crystal; symmetry; system; functional; result
Ni3Pt2Fe2; No. 139; (001) slab, d_slab = 12.4 Å; DFT (r2SCAN); "D(E) averaged from about 0.2 eV below to about 0.2 eV above E_F 0.938 states/eV per atom; near-E_F spin polarization -63.89 %; largest local magnetic moment (spin contribution) 3.171 μ_B"
Al2SrH2; -; (11-20) slab, ca. 14 Å thick, outermost hydrogen exchanged for fluorine; DFT-PBEsol; D(E) averaged from about 0.2 eV below to about 0.2 eV above E_F 0.249 states/eV per atom
PbSr2Ge2; No. 65; (100) slab, d_slab = 6.0 Å; DFT (r2SCAN); D(E) averaged from about 0.2 eV below to about 0.2 eV above E_F 0.812 states/eV per atom
Pd2BaGe; No. 166; (11-20) slab, d_slab = 8.7 Å; r2SCAN+rVV10; D(E) averaged from about 0.2 eV below to about 0.2 eV above E_F 0.814 states/eV per atom
Si3C; No. 63; -; MS-PBEl; D(E) averaged from about 0.2 eV below to about 0.2 eV above E_F 0.074 states/eV per atom
Pt2MnZr; No. 119; (100) slab, d_slab = 7.8 Å; vdW-DF-C09; "D(E) averaged from about 0.2 eV below to about 0.2 eV above E_F 0.899 states/eV per atom; near-E_F spin polarization -20.85 %; largest local magnetic moment (spin contribution) 3.959 μ_B"
SrScSb; P4/nmm; (100) surface, 11.3 Å film; DFT-PBEsol; D(E) averaged from about 0.2 eV below to about 0.2 eV above E_F 1.219 states/eV per atom
In3Hf2Mg; No. 123; (110) slab, d_slab = 8.8 Å; DFT (r2SCAN); D(E) averaged from about 0.2 eV below to about 0.2 eV above E_F 0.652 states/eV per atom
Cu2LaP2; No. 164; -; hybrid DFT (HSE06); D(E) averaged from about 0.2 eV below to about 0.2 eV above E_F 0.456 states/eV per atom
MoCoNi2; Cmcm; -; r2SCAN+rVV10; D(E) averaged from about 0.2 eV below to about 0.2 eV above E_F 0.830 states/eV per atom
Ni2IrLa; No. 160; (11-20) slab, d_slab = 4.2 Å; DFT (r2SCAN); D(E) averaged from about 0.2 eV below to about 0.2 eV above E_F 1.176 states/eV per atom
AlPdMg2; No. 194; (11-20) slab, d_slab = 10.9 Å; v2-sregTM; D(E) averaged from about 0.2 eV below to about 0.2 eV above E_F 0.507 states/eV per atom
PtSrBa; No. 156; -; DFT-PBEsol; "D(E) averaged from about 0.2 eV below to about 0.2 eV above E_F 0.421 states/eV per atom; G_H 7.35 GPa; polycrystalline Young's modulus (Hill) 19.32 GPa; second-order elastic constant C11 39.06 GPa; second-order elastic constant C12 12.06 GPa; second-order elastic constant C13 9.73 GPa"
CoNi2; P-3m1; (0001) surface, 6.0 Å film; rVV10; "D(E) averaged from about 0.2 eV below to about 0.2 eV above E_F 1.359 states/eV per atom; near-E_F spin polarization -78.00 %; largest local magnetic moment (spin contribution) 1.748 μ_B"
NiRu3; No. 187; -; DFT (r2SCAN); "D(E) averaged from about 0.2 eV below to about 0.2 eV above E_F 0.918 states/eV per atom; mean Fermi velocity ⟨v_F⟩ 4.230 10⁵ m/s"
AlCuNi; No. 63; (001) slab, d_slab = 7.6 Å; DFT-PBEsol; D(E) averaged from about 0.2 eV below to about 0.2 eV above E_F 0.442 states/eV per atom
IrPt8; I4/mmm; (100) surface, 8.3 Å film; v2-sregTM; D(E) averaged from about 0.2 eV below to about 0.2 eV above E_F 1.907 states/eV per atom
Ta2AuAl; I4/mmm; (100) surface, 3.9 Å film; hybrid DFT (HSE06); D(E) averaged from about 0.2 eV below to about 0.2 eV above E_F 0.748 states/eV per atom
Al5Ni4Ru; No. 83; -; hybrid DFT (HSE06); D(E) averaged from about 0.2 eV below to about 0.2 eV above E_F 0.316 states/eV per atom
Al2CuNiRu; No. 107; (100) slab, d_slab = 7.4 Å; DFT-PBEsol; D(E) averaged from about 0.2 eV below to about 0.2 eV above E_F 0.595 states/eV per atom
PtPb2; I4/mcm; (100) surface, 13.9 Å film; DFT-PBEsol; D(E) averaged from about 0.2 eV below to about 0.2 eV above E_F 0.515 states/eV per atom
RuZr4; No. 87; (101) slab, d_slab = 12.1 Å; v2-sregTM; D(E) averaged from about 0.2 eV below to about 0.2 eV above E_F 1.079 states/eV per atom
YMg2As2; -; (11-20) slab, ~11 Å thick, indexed on the ordered crystal's axes, outermost Mg replaced by Al; hybrid DFT (HSE06); D(E) averaged from about 0.2 eV below to about 0.2 eV above E_F 0.190 states/eV per atom
GaNi2La2; No. 127; -; hybrid DFT (HSE06); D(E) averaged from about 0.2 eV below to about 0.2 eV above E_F 0.505 states/eV per atom